Computed values

Formula & Space group & System & Theory & Result \\
\hline
chalcopyrite ZnSnSb2 & - & -3% axial strain along [110] at fixed cross-section & r²SCAN & min. optical phonon freq. at Γ (imag. as negative) 45.26 cm^-1 \\
Ti3Mo3Au2 & R32 & - & GGA-PBEsol & min. optical phonon freq. at Γ (imag. as negative) 79.20 cm^-1 \\
SnCo3Ge2 & P6/mmm & - & PET-OMat-S (machine-learned potential) & min. optical phonon freq. at Γ (imag. as negative) 78.89 cm^-1 \\
ordered In0.6Ga0.4As & R3m & +3% (0001) biaxial strain, out-of-plane dimension fixed & GGA-PBEsol & min. optical phonon freq. at Γ (imag. as negative) 33.57 cm^-1 \\
YCo3B2 & P6/mmm & - & DFT-LDA & min. optical phonon freq. at Γ (imag. as negative) 167.6 cm^-1 \\
rutile SnO2 & P42/mnm & under +2.4% shear between [001] and [110] & PET-MAD-S 1.6+D3(BJ) (machine-learned potential) & min. optical phonon freq. at Γ (imag. as negative) 107.4 cm^-1 \\
Fr2TlGaCl6 & Fm-3m & at the lattice parameters of Fr2TlInCl6 & GGA-PBEsol & min. optical phonon freq. at Γ (imag. as negative) 14.78 cm^-1; average ε∞ 3.453; long-wavelength refractive index n∞ averaged over polarisation directions 1.858; refractive index difference ne − no 0.000 \\
Li5NBr2 & Immm & under +1.12% shear between [010] and [100] & GGA-PBEsol & min. optical phonon freq. at Γ (imag. as negative) 80.21 cm^-1 \\